Task: estimate the r2SCAN+rVV10 result for amorphous In39Si26Sn26Zn9 oxide (remark: a learned potential made the glass).
Answer: density 5.538 g/cm³, Young's modulus 97.1 GPa, mean coordination of the cations 5.18, mean bond length 2.016 Å and formation energy -2.08 eV/atom

Task: estimate the r2SCAN+rVV10 result for amorphous Si36Se64 (remark: a learned potential made the glass).
Answer: density 3.205 g/cm³, Young's modulus 13.1 GPa, mean coordination 2.72, mean bond length 2.295 Å and formation energy -0.378 eV/atom